Simulation summary

According to r2SCAN+D3(BJ), trigonal Sn₂Nb₃S₅Se₅ (P3m1, no. 156) has a volume of 22.2 Å³ per atom.

At the LDA level, Zn4SeS2Te (Pmm2) shows a volume of 21.1 Å³ per atom.